{"formula": "tetragonal intermetallic Zr2TiGa", "sg": "P4/mmm, no. 123", "xc": "r²SCAN+D3(BJ)-ATM", "ΔHf [eV per atom]": -0.34}
{"formula": "rhombohedral RbZn2BO3Cl2", "sg": "R32, no. 155", "xc": "PBEsol+D3(BJ)", "remark": "doubtful: it includes the strain energy of another functional's geometry", "ΔHf [eV per atom]": -1.87}
{"formula": "tetragonal intermetallic Mg2HfZrPt4", "sg": "P4/mmm, no. 123", "xc": "SCAN+rVV10", "remark": "doubtful: it includes the strain energy of another functional's geometry", "ΔHf [eV per atom]": -1.19}
{"formula": "HfWSSe3", "sg": "P3m1", "xc": "rVV10", "ΔHf [eV per atom]": -0.83}
{"formula": "rhombohedral KBrCl2", "sg": "R-3m, no. 166", "xc": "LDA", "ΔHf [eV per atom]": -1.29}
{"formula": "orthorhombic La2In2O2Se3S", "sg": "Pmc21, no. 26", "xc": "optB88-vdW", "remark": "doubtful: it includes the strain energy of another functional's geometry", "ΔHf [eV per atom]": -1.84}
{"formula": "monoclinic Rb3Cr3TeS5", "sg": "Cm, no. 8", "xc": "HSE06", "ΔHf [eV per atom]": -1.06}
{"formula": "trigonal indium gallium aluminum nitride InGa2Al3N6", "sg": "P3m1, no. 156", "xc": "PBEsol", "ΔHf [eV per atom]": -0.87}
{"formula": "SrCd2Sn2", "sg": "I4/mmm", "xc": "MACE-MPA-0 (machine-learned potential)", "ΔHf [eV per atom]": -0.33}
{"formula": "MnGa2", "sg": "P6/mmm", "xc": "rev-vdW-DF2", "remark": "doubtful: it includes the strain energy of another functional's geometry", "ΔHf [eV per atom]": 0.17}
{"formula": "SrCdZnSi2", "sg": "I-4m2", "xc": "WC", "ΔHf [eV per atom]": -0.27}
{"formula": "BaPbMo2O6", "sg": "Fm-3m", "xc": "r²SCAN+rVV10", "ΔHf [eV per atom]": -2.22}
{"formula": "tetragonal KLi2AsS4", "sg": "I-42m, no. 121", "xc": "PET-MAD-S 1.6 (machine-learned potential)", "ΔHf [eV per atom]": -1.03}
{"formula": "trigonal tantalum niobium tungsten carbide Ta4NbWC3", "sg": "P3m1, no. 156", "xc": "MACE-MPA-0 (machine-learned potential)", "ΔHf [eV per atom]": -0.51}
{"formula": "orthorhombic tantalum tungsten molybdenum phosphide Ta2WMoP4", "sg": "Amm2, no. 38", "xc": "LAK", "remark": "doubtful: it includes the strain energy of another functional's geometry", "ΔHf [eV per atom]": -0.71}
{"formula": "Yb4Sb2O", "sg": "I4/mmm", "xc": "MACE-MPA-0 (machine-learned potential)", "ΔHf [eV per atom]": -1.76}
{"formula": "hexagonal hafnium scandium boride HfSc2B6", "sg": "P6/mmm, no. 191", "xc": "OFR2", "ΔHf [eV per atom]": -0.95}
{"formula": "ZnAlBiTe", "sg": "R3m", "xc": "PBEsol", "ΔHf [eV per atom]": -0.13}
{"formula": "monoclinic B2Al2PSb2As", "sg": "C2, no. 5", "xc": "r2SCAN", "ΔHf [eV per atom]": 0.02}
{"formula": "tetragonal SrGeP2", "sg": "I-42d, no. 122", "xc": "LDA", "remark": "doubtful: it includes the strain energy of another functional's geometry", "ΔHf [eV per atom]": -0.57}
{"formula": "monoclinic Zn4Pb2Se4TeS", "sg": "Cm, no. 8", "xc": "LDA", "remark": "doubtful: it includes the strain energy of another functional's geometry", "ΔHf [eV per atom]": -0.40}
{"formula": "orthorhombic tantalum vanadium carbide TaVC2", "sg": "Pmmn, no. 59", "xc": "LDA", "remark": "doubtful: it includes the strain energy of another functional's geometry", "ΔHf [eV per atom]": -0.54}
{"formula": "Si7Ge5P16", "sg": "P1", "xc": "N12", "ΔHf [eV per atom]": 0.04}
{"formula": "ZnPb4SSe4", "sg": "Imm2", "xc": "PET-MAD-S 1.6 (machine-learned potential)", "ΔHf [eV per atom]": -0.61}